Calculated properties

With B3LYP-D4/C-PCM, we obtain for Sn-O bond breaking (Sn-oxo resist model cluster: Sn(CH3)(OH)2-OSn(OH)2CH3, reagent: H3PO4, solvent: water) (3 additional explicit waters, etchant concentration 1 mol/L, via initial coordination of the entering group to the metal) (remark: this method missed its lab check; the metal has fewer neighbors than in many solids, so may react far more easily than its film; the metal may hold too few waters; ωB97M-V's barriers on metals are below measured ones; forms with a further bridge, which can be much lower, were left out) a Gibbs energy rise at 25 °C (between the two points that set ωB97M-V's barrier) of 27.0 kJ/mol.
With scalar-relativistic r²SCAN, we obtain for the lanthanum–lutetium neutral-atom pair in isolation (lowest electronic state found, unrestricted calculation) an expectation value of S² (1.5 Å apart) of 6.01, an expectation value of S² (1.6 Å apart) of 6.01, an expectation value of S² (1.8 Å apart) of 6.02, an expectation value of S² (2 Å apart) of 0.00, an expectation value of S² (2.2 Å apart) of 0.00 and an expectation value of S² (2.4 Å apart) of 6.12.